Computed values

Task: estimate the r²SCAN+D3(BJ) result for Pt3GaO8 (R-3m).
Answer: density of states within about 0.4 eV of the Fermi level 0.598 states/eV per atom

Task: estimate the HSE06 result for a cobalt dopant on an iridium site (CoIr) in Ir-Ni-Cu-Al compound IrNiCu2Al4 (Cmm2) (substituted fraction x = 1/4).
Answer: density of states within about 0.4 eV of the Fermi level 0.221 states/eV per atom